First-principles data

## ordered Hf$_{0.25}$Ti$_{0.75}$O$_{2}$ in Cm, #8, N substitutional on O (site 2 of 8), with 4.17% nitrogen
DFT-PBEsol results
cell spin magnetic moment: 1 μ_B
largest on-site spin moment: 0.492 μ_B